Q: What does r²SCAN give for LaY3Rh4 in Cm, monoclinic?
A: The mean distance from La to its 7 nearest neighbours is 2.992 Å and the mean distance from Y to its 7 nearest neighbours is 2.962 Å.